First-principles data

adsorbed Ta cluster of size n = 3 on an isolated MoS$_2$ monolayer with a 1/16 fraction of S vacancies in its top S plane (most stable cluster geometry obtained, surface reaction not included) was studied in rev-vdW-DF2 (remark: the same calculation in r2SCAN+rVV10 missed its lab check; each separated part has a vacancy of its own; rests on an intact structure that is metastable against reacting with the surface; the flat form isn't level), where its cluster binding energy per atom vs. separated adatoms on the surface (positive = bound) equals -0.33 eV. a 6-atom Mo nanocluster on a single-layer 1T-SnS$_2$ nanosheet (most stable cluster geometry obtained, surface reaction not included) was studied in r2SCAN+rVV10 (remark: this method missed its lab check; rests on an intact structure that is metastable against reacting with the surface), where its cluster binding energy per atom vs. separated adatoms on the surface (positive = bound) equals 0.19 eV, its E$_f$/atom, referenced to the bulk metal equals 2.02 eV, its binding energy per atom relative to free atoms (positive = bound) equals 3.96 eV, its dissociation energy into adsorbed 4-atom and 2-atom clusters equals 1.61 eV and its dissociation energy into adsorbed 3-atom and 3-atom clusters equals 2.96 eV. Ir_2 cluster on α-cristobalite SiO$_2$(101) functionalized with F at 4.9 per nm² (most stable cluster geometry obtained, surface reaction not included) was studied in HSE06+D3(BJ)//r2SCAN+rVV10 (remark: the same calculation in r2SCAN+rVV10 missed its lab check; an atom lies within the surface; rests on an intact structure that is metastable against reacting with the surface), where its cluster binding energy per atom vs. separated adatoms on the surface (positive = bound) equals 1.55 eV and its E_(N−1) + E$_1$ − E$_N$ (adsorbed clusters and isolated adatom) equals 3.11 eV. a 2-atom Pd cluster on bare monoclinic HfO2(-111) (lowest form found, unreacted with the surface) was studied in r2SCAN+rVV10 (remark: this method missed its lab check), where its cluster binding energy per atom vs. separated adatoms on the surface (positive = bound) equals 0.17 eV, its E_(N−1) + E$_1$ − E$_N$ (adsorbed clusters and isolated adatom) equals 0.34 eV and its binding energy per atom relative to free atoms (positive = bound) equals 2.55 eV. Within r2SCAN+rVV10, antimony cluster (n = 2) on a bare TaN(100) substrate in the distorted cubic phase (most stable cluster geometry obtained, surface reaction not included) (remark: this method missed its lab check; the slab's magnetism may be an artefact; a soft, vacancy-free slab, unlike the real crystal) is found to have a cluster binding energy per atom vs. separated adatoms on the surface (positive = bound) of 0.42 eV, an E_(N−1) + E$_1$ − E$_N$ (adsorbed clusters and isolated adatom) of 0.84 eV and a binding energy per atom relative to free atoms (positive = bound) of 3.38 eV. Co(0001)-supported Co2 cluster (most stable cluster geometry obtained, surface reaction not included) was studied in RPBE (remark: the same calculation in r2SCAN+rVV10 missed its lab check), where its cluster binding energy per atom vs. separated adatoms on the surface (positive = bound) equals 0.08 eV, its E_(N−1) + E$_1$ − E$_N$ (adsorbed clusters and isolated adatom) equals 0.16 eV, its E$_f$/atom, referenced to the bulk metal equals 0.91 eV and its binding energy per atom relative to free atoms (positive = bound) equals 3.44 eV. Within PBEsol, Ru_3/F-TiN(111) (full F layer on the next N sites) (lowest-energy configuration found, surface reaction allowed) (remark: the same calculation in r2SCAN+rVV10 missed its lab check; it reacts with the surface, and a lower structure may well be missing; an idealized termination) is found to have a cluster binding energy per atom vs. separated adatoms on the surface (positive = bound) of 1.55 eV, an E$_f$/atom, referenced to the bulk metal of 2.80 eV and a binding energy per atom relative to free atoms (positive = bound) of 4.97 eV. 4-atom Rh cluster on the Cu(100) surface (most stable cluster geometry obtained, surface reaction not included) was studied in RPBE (remark: the same calculation in r2SCAN+rVV10 missed its lab check; a larger cell may hold a lower, longer shape), where its cluster binding energy per atom vs. separated adatoms on the surface (positive = bound) equals 0.54 eV, its E_(N−1) + E$_1$ − E$_N$ (adsorbed clusters and isolated adatom) equals 0.90 eV, its E$_f$/atom, referenced to the bulk metal equals 0.90 eV, its binding energy per atom relative to free atoms (positive = bound) equals 4.09 eV and its dissociation energy into adsorbed 2-atom and 2-atom clusters equals 1.10 eV. a 3-atom Ni cluster on Ru(0001), with a full layer of H in fcc hollows (lowest-energy configuration found, surface reaction allowed) was studied in RPBE (remark: the same calculation in r2SCAN+rVV10 missed its lab check; it reacts with the surface, and a lower structure may well be missing), where its cluster binding energy per atom vs. separated adatoms on the surface (positive = bound) equals 0.75 eV, its E$_f$/atom, referenced to the bulk metal equals 0.55 eV and its binding energy per atom relative to free atoms (positive = bound) equals 3.58 eV. Co2 cluster on H-terminated Si(110) (one H per top Si atom) (lowest-energy configuration found, surface reaction allowed) was studied in rev-vdW-DF2 (remark: the same calculation in r2SCAN+rVV10 missed its lab check; it reacts with the surface, and a lower structure may well be missing), where its cluster binding energy per atom vs. separated adatoms on the surface (positive = bound) equals 0.41 eV, its E$_f$/atom, referenced to the bulk metal equals 1.56 eV and its binding energy per atom relative to free atoms (positive = bound) equals 3.61 eV. Ag2 cluster adsorbed on clean GaAs(110) (most stable cluster geometry obtained, surface reaction not included) was studied in HSE06+D3(BJ)//r2SCAN+rVV10 (remark: the same calculation in r2SCAN+rVV10 missed its lab check), where its cluster binding energy per atom vs. separated adatoms on the surface (positive = bound) equals 0.51 eV, its E_(N−1) + E$_1$ − E$_N$ (adsorbed clusters and isolated adatom) equals 1.02 eV and its binding energy per atom relative to free atoms (positive = bound) equals 2.26 eV. a 5-atom molybdenum nucleus on the surface of monolayer MoSe$_2$ (most stable cluster geometry obtained, surface reaction not included) was studied in PBEsol (remark: the same calculation in r2SCAN+rVV10 missed its lab check), where its cluster binding energy per atom vs. separated adatoms on the surface (positive = bound) equals 2.92 eV, its E$_f$/atom, referenced to the bulk metal equals 2.93 eV and its binding energy per atom relative to free atoms (positive = bound) equals 4.19 eV.